Simulation summary

compound & case & theory & remark & result \\
\hline
gaseous SiMe2(vinyl) & name: dimethyl(vinyl)silicon & PBE0-D3(BJ)//ωB97X-D3(BJ) & not checked against measurements & VIE 7.09 eV; ionization energy (adiabatic) 6.19 eV; vertical electron affinity (VEA) 0.41 eV; EA_adiab 0.87 eV; vertical detachment energy of the anion 1.41 eV \\
gaseous BMe(OEt) & name: ethoxo(methyl)boron & ωB97M-V//ωB97X-D3(BJ) & not checked against measurements & VIE 7.13 eV; ionization energy (adiabatic) 5.42 eV; EA_adiab 0.20 eV; vertical detachment energy of the anion 0.47 eV \\
gaseous InEt & name: ethylindium & B2GP-PLYP-D3(BJ)//ωB97X-D3(BJ) & not checked against measurements & VIE 7.18 eV; ionization energy (adiabatic) 6.88 eV; vertical electron affinity (VEA) 0.11 eV \\
gaseous TeCl(OiPr) & name: chloro(isopropoxo)tellurium & r2SCAN-D4//ωB97X-D3(BJ) & not checked against measurements & VIE 8.13 eV; vertical electron affinity (VEA) 0.50 eV; EA_adiab 2.07 eV; vertical detachment energy of the anion 3.08 eV \\
gaseous ClO2 & name: chlorine dioxide & CCSD(T)//ωB97X-D3(BJ) & not checked against measurements & VIE 10.40 eV; ionization energy (adiabatic) 10.34 eV; vertical electron affinity (VEA) 1.67 eV; vertical detachment energy of the anion 2.35 eV \\
gaseous SbF2 & name: antimony difluoride & r2SCAN-D4//ωB97X-D3(BJ) & not checked against measurements & VIE 8.78 eV; ionization energy (adiabatic) 8.70 eV; vertical electron affinity (VEA) 1.11 eV; EA_adiab 1.27 eV; vertical detachment energy of the anion 1.37 eV \\
gaseous AlEt3 & name: triethylaluminium & PBE0-D3(BJ)//ωB97X-D3(BJ) & - & VIE 8.68 eV; ionization energy (adiabatic) 8.02 eV \\
gaseous TiCl2Br2 & name: dibromodichlorotitanium & ωB97M-V//ωB97X-D3(BJ) & - & VIE 10.87 eV \\